Computed values

Task: estimate the r²SCAN result for a thin film exposing the (010) face of Co2 Ir1 W1 (about 9 Å thick ({10-10} on the underlying hexagonal axes), with Rh for the outermost Ir) (remark: doubtful).
Answer: net spin moment 0.60 μ_B/atom